Computed values

An arsenic-for-germanium substitution (As$_\text{Ge}$) in GeV$_{7}$ in Pm$\bar{3}$ (1 in 4) was studied in DFT (LDA), where its DOS within ~0.4 eV of E$_{F}$ equals 1.035 states/eV per atom. A thallium-for-aluminum substitution (TlAl) in AlAu in P$\bar{3}$1m (1 in 18) was studied in HSE03, where its DOS within ~0.4 eV of E$_{F}$ equals 0.186 states/eV per atom.